Computed values

Within PBEsol+D3(BJ), Cd2Zn2TeS3 [Cm, monoclinic] (remark: doubtful: it includes the strain energy of another functional's geometry) is found to have an E_mix (ref. CdZnTe2 and CdZnS2, both P3m1) of 36.66 meV/atom.